{"compound": "CuIn", "space_group": "R-3m, no. 166", "method": "DFT-LDA", "density of states within about 0.2 eV of the Fermi energy [states/eV per atom]": 0.399, "average v_F [10⁵ m/s]": 11.10}
{"compound": "rock-salt TiN", "space_group": "Fm-3m", "system": "-1% biaxial strain in the (110) plane", "method": "LAK", "density of states within about 0.2 eV of the Fermi energy [states/eV per atom]": 0.385, "average v_F [10⁵ m/s]": 7.672}
{"compound": "In2O", "space_group": "Pn-3m, no. 224", "method": "PBE+D3(BJ)", "density of states within about 0.2 eV of the Fermi energy [states/eV per atom]": 0.507}
{"compound": "PdAuBi8", "space_group": "C222, no. 21", "system": "under uniaxial strain of -2.25% in the [010] direction, other dimensions fixed", "method": "DFT (PBEsol)", "density of states within about 0.2 eV of the Fermi energy [states/eV per atom]": 0.563, "strain energy [meV/atom]": 4.034, "uniaxial stress σ (positive in tension) [GPa]": -1.960}